O(2×1)/Mo(110) with threefold-hollow adsorption at θ_O = 0.5, Al atom (bonded to 3 C, and to O of the surface) of intact adsorbed AlMe3, surface concentration Γ = 0.89 nm⁻² by r2SCAN ΔSCF on r2SCAN+rVV10 geometries (remark: its lab check passed, but had no case like this; its calibration, in a metal, may not carry over; at best metastable, as a reacted form is lower) -> binding energy Eb of the aluminum 2p3/2 level with respect to the Fermi energy after calibration to one experimental line 72.84 eV
SiCl3N(C(CH3)(NCH(CH3)2))(CH(CH3)2) on the Ni/Si-terminated NiSi(111) surface by detailed balance with unit sticking on optB88-vdW//rev-vdW-DF2 (remark: the same calculation in rev-vdW-DF2 missed its lab check on binding energies; a lower, chelated state may have been missed) -> log10 k_des(200 °C) in s⁻¹ 7.1, log10 k_des(300 °C) in s⁻¹ 9.4, log10 k_des(400 °C) in s⁻¹ 10.9